Computed values

rhombohedral As2Au3CsRb2 (R-3m) by PET-OMAD-S+D3(BJ) (machine-learned potential) → lowest optical-branch frequency at the BZ center (negative for an imaginary mode) 49.57 cm-1
tetragonal CaInOY2 (P4/mmm) by DFT-LDA → lowest optical-branch frequency at the BZ center (negative for an imaginary mode) 112.9 cm-1
tetragonal InPt2Sc (I-4m2) by DFT (PBEsol) → lowest optical-branch frequency at the BZ center (negative for an imaginary mode) 83.82 cm-1, phonon-induced electrical resistivity parallel to the basal plane at 300 K 12.05 μΩ-cm, c-axis ρe-ph at 300 K 19.74 μΩ-cm, electron-phonon coupling constant λ 0.242, electron mean free path (EMFP) at 300 K 11.37 nm
monoclinic IInSe (C2/m) by rVV10 (remark: doubtful: it relaxed to a cell whose proportions differ from the given one's by over 8%) → lowest optical-branch frequency at the BZ center (negative for an imaginary mode) 25.02 cm-1
tetragonal PbSe2Sn (P4/mmm) by r2SCAN meta-GGA → lowest optical-branch frequency at the BZ center (negative for an imaginary mode) -73.03 cm-1
InGa2AlSb4 (P-42m) by DFT (PBEsol) → lowest optical-branch frequency at the BZ center (negative for an imaginary mode) 41.78 cm-1, directionally averaged lattice thermal conductivity κL at 300 K 14.87 W m-1 K-1, basal-plane (⊥ c) lattice thermal conductivity at T = 300 K 14.92 W m-1 K-1, c-axis phonon thermal conductivity κph at T = 300 K 14.77 W m-1 K-1, mean phonon thermal conductivity κph at 300 K, excluding phonon-isotope scattering 15.01 W m-1 K-1
orthorhombic Na2O2Zn (Ibam) by DFT (PBEsol) → lowest optical-branch frequency at the BZ center (negative for an imaginary mode) -73.68 cm-1, mean clamped-ion dielectric constant 3.629, long-wavelength refractive index n∞ averaged over polarisation directions 1.905
hexagonal Al3Ir2PtTi3 (P-62m) by SevenNet-l3i5 (machine-learned potential) → lowest optical-branch frequency at the BZ center (negative for an imaginary mode) 68.23 cm-1